According to sX-LDA, tetragonal TaPb₂ScO₆ [P4/mbm, tetragonal] has a calculated minimum direct band gap of 2.353 eV.
At the PBEsol level, cubic FeYb₂H₆ [Fm3̄m, cubic] shows an εs of 10.8.
At the WC level, trigonal Al₂Pd₂AgNi [P3m1, trigonal] shows an electronic density of states near the Fermi level (within about 0.2 eV) of 0.425 states/eV per atom.
According to PBEsol, hexagonal Cu₆MnMo [P6̄m2, hexagonal] (remark: not the ground state) has a formation energy per atom of 0.26 eV/atom.